Calculated properties

Formula, Case, Theory, Remark, Result
gas-phase reaction GeCl3(SMe) → GeCl3 + SMe, -, ωB97M-V//PBE0-D3(BJ), not checked against measurements, ΔH_diss(298 K) of the bond 292.4 kJ mol⁻¹; reaction Gibbs free energy at 298 K and 1 bar 242 kJ mol⁻¹; reaction Gibbs free energy at 500 K and 1 bar 207 kJ mol⁻¹; reaction Gibbs free energy at 700 K and 1 bar 172 kJ mol⁻¹
"zinc- and silicon-codoped wurtzite AlN, with 8.33% and 8.33% of cation sites occupied, respectively", "(0001) growth plane, -2% biaxial strain, disorder represented by a single quasi-random Al40Zn4Si4N48 supercell", DFT (r2SCAN), the same calculation in r2SCAN+rVV10 missed its lab check, "ordinary component of the high-frequency dielectric tensor, E ⊥ c 4.27; high-frequency dielectric constant parallel to the c axis 4.54"
cyclo[CH(O)CH2CHCHCHCH2CH2CH]_ad + O_ad → cyclo[CH(O)CH2CHCHCHCHCH2CH]_ad + OH_ad on the (111) surface of Cu, -, rev-vdW-DF2, not checked against measurements, ΔE_rxn (species adsorbed separately) -0.43 eV
gaseous BCl3(NCMe), name: (acetonitrile)trichloroboron, ωB97X-D3(BJ), -, B–Cl distance (center to ligand) 1.821 angstrom; B–N interatomic distance 1.610 angstrom; Cl–B–Cl angle 114 °; Cl–B–N angle 105 °
one added water molecule (whole or as two hydroxyls) in amorphous In-Ga oxide (In:Ga = 1:5), "at a site beside a void where it rests at charge 0 as two hydroxyls, with O bonded to Ga at 1.85 Å, Ga at 2.17 Å, and O bonded to Ga at 1.87 Å, Ga at 1.94 Å", hybrid DFT (HSE06), "a learned potential made the glass; not checked against measurements, and a related check on crystals missed; one site in one model", dissociation energy ΔE_diss (intact molecule → two hydroxyls) -0.10 eV
gaseous TaCl2I, name: dichloroiodotantalum, B2GP-PLYP-D3(BJ)//ωB97X-D3(BJ), "the singlet is spin-contaminated, so the true gap may differ much; a ground state's spin is unsure", electronic energy of the singlet state with respect to the triplet state 0.07 eV
amorphous InGaZnO4 of low density (4.75 g/cm³), "O atom (bonded to 1 In, 2 Ga and 1 Zn at 1.83 to 2.35 Å), defect-free, quenched sample 7", r²SCAN with semicore states, such values missed their lab check; a learned potential made the glass, nuclear quadrupole coupling constant C_Q of ¹⁷O -3.78 MHz
reaction Mo(CH3NCH2)(N(CH3)2)* → Mo(N(CH3)2)* + CH3NCH2* on Mo(321), -, harmonic transition-state theory on rev-vdW-DF2, this method missed its lab check on barriers, "decadic logarithm of the forward rate coefficient in s⁻¹ at 200 °C 5.4; decadic logarithm of the forward rate coefficient in s⁻¹ at 300 °C 6.8; decadic logarithm of the forward rate coefficient in s⁻¹ at 400 °C 7.8; log10 of the reverse rate coefficient in s⁻¹ per surface site at 300 °C, for unit coverages of the reacting species 7.3"